First-principles data

We ran PBEsol on a neutral missing Mg atom (site 2 of 3) in Ba2Mg4Sn3Bi (P-4m2, No. 115) (30-atom cell) (remark: doubtful) and found that its density of states within about 0.4 eV of the Fermi level is 0.312 states/eV per atom.
When a Li-on-Al substitution in fluorite-type purple plague (1 in 32) is calculated with HSE06 (remark: doubtful), the density of states within about 0.4 eV of the Fermi level is 0.311 states/eV per atom.
We ran PBEsol on rock-salt gallium phosphide(001) (7.6 Å film) (remark: doubtful) and found that its work function is 4.99 eV. When GaP (F-43m) is measured, the work function is 4.7 eV.
When a (100) film of Sc2Se (about 7 Å thick, with Ag for the outermost Sc) is calculated with HSEsol, the calculated band gap is 0.00 eV.
When Te substituting for P in TiPt5P (P4/mmm) (1 in 4) is calculated with r2SCAN+SOC, the substitution energy is 2.64 eV.
When the (10-10) face of PbSe (lead selenide) (P63/mmc, No. 194) (10.9 Å film) is calculated with r2SCAN+rVV10, the electron affinity is 4.23 eV. In experiments on PbSe (Fm-3m), the electron affinity is 4.2 eV.
When Y4BSe2S (Cmmm, No. 65) is calculated with PBEsol, the bulk modulus is 86 GPa.
When a N-on-O substitution (site 5 of 5) in MgZrTiO5 (Cmc21, No. 36) (5% N) is calculated with HSE06, the calculated widest gap near the Fermi level is 2.422 eV, the calculated gap between filled and empty levels is 2.422 eV, the net spin moment of the cell is 1 μB and the largest spin moment on one atom is 0.668 μB.